Calculated properties

Compound & Space group & Theory & Bulk modulus B [GPa] \\
\hline
Ti2ZnAl & P4/mmm & PET-OMat-S (machine-learned potential) & 106 \\